Within r2SCAN, Ti substituting for Pt in PtTe2 [P-3m1] (16.7% Ti) is found to have a lattice parameter a of 4.026 angstrom, a c lattice constant of 5.774 angstrom, an average nearest-neighbor distance at the 6-coordinate dopant site of 2.790 angstrom and a per-atom volume change ΔV/V0 of 3.595 %.
Within r2SCAN, a Te dopant on an I site (TeI) in rhombohedral KICl₂ (potassium dichloroiodate) [R3̄m] (1 of 7 replaced) is found to have a lattice parameter a of 4.951 angstrom, a c lattice constant of 23.49 angstrom, an average nearest-neighbor distance at the 2-coordinate dopant site of 2.600 angstrom and a per-atom volume change ΔV/V0 of -0.623 %.
A Sn dopant on an Al site (SnAl) in orthorhombic Ni₄Cu₃Al [Pmm2] (1 of 4 replaced) was studied in r2SCAN, where its lattice parameter a equals 2.592 angstrom, its lattice constant b equals 8.110 angstrom, its c lattice constant equals 4.320 angstrom, its average nearest-neighbor distance at the 12-coordinate dopant site equals 2.574 angstrom and its per-atom volume change ΔV/V0 equals 2.153 %.
hexagonal DyAl₃C₃ [P6₃/mmc] was studied in PBEsol, where its lattice parameter a equals 3.405 angstrom and its c lattice constant equals 17.12 angstrom.
monoclinic ordered YSc₁.₅Al₀.₅N₃ [C2] was studied in r2SCAN, where its lattice parameter a equals 5.631 angstrom, its lattice constant b equals 9.748 angstrom and its c lattice constant equals 5.605 angstrom.
monoclinic Ca₃YNi₈ [Cm] was studied in r2SCAN, where its lattice parameter a equals 8.721 angstrom, its lattice constant b equals 5.035 angstrom and its c lattice constant equals 8.709 angstrom.
Ag substituting for Au (next to 6 Au and 6 Pd) in Pd2Au7 [P-31m] (1 in 21) was studied in r2SCAN, where its lattice parameter a equals 5.010 angstrom, its c lattice constant equals 6.994 angstrom, its average nearest-neighbor distance at the 12-coordinate dopant site equals 2.868 angstrom and its per-atom volume change ΔV/V0 equals -0.046 %.
Within r2SCAN+rVV10, a S dopant on a Se site (SSe) (site 4 of 4) in trigonal TiMoSe₂Te₂ [P3m1] (1 of 12 replaced) is found to have a lattice parameter a of 3.512 angstrom, a c lattice constant of 26.84 angstrom, an average nearest-neighbor distance at the 3-coordinate dopant site of 2.434 angstrom and a per-atom volume change ΔV/V0 of -0.499 %.
Within r2SCAN, triclinic In₆NP₂As₃ [P1] is found to have a lattice parameter a of 4.136 angstrom, a lattice constant b of 7.186 angstrom and a c lattice constant of 10.94 angstrom.
A Cu dopant on a Zn site (CuZn) (site 1 of 6) in triclinic AgZn₃GaS₅ [P1] (1 of 12 replaced) was studied in r2SCAN, where its lattice parameter a equals 6.338 angstrom, its lattice constant b equals 6.665 angstrom, its c lattice constant equals 10.15 angstrom, its average nearest-neighbor distance at the 4-coordinate dopant site equals 2.296 angstrom and its per-atom volume change ΔV/V0 equals -0.644 %.
hexagonal Ti₅Si₃O [P6₃/mcm] was studied in r2SCAN, where its lattice parameter a equals 7.407 angstrom and its c lattice constant equals 5.123 angstrom.
A Zn dopant on a Cu site (ZnCu) in tetragonal Zr₂CuS₄ [I4₁/amd] (1 of 4 replaced) was studied in r2SCAN, where its lattice parameter a equals 7.374 angstrom, its c lattice constant equals 10.41 angstrom, its average nearest-neighbor distance at the 4-coordinate dopant site equals 2.315 angstrom and its per-atom volume change ΔV/V0 equals 0.611 %.